According to rVV10, W2S3Te (P3m1) (-2% uniaxial strain along [11-20]) has a lowest zone-centre optic mode frequency (negative when imaginary) of 23.00 cm^-1. According to RPA@r2SCAN, ZrSSe (P21/m) has an E_form of -1.65 eV/atom.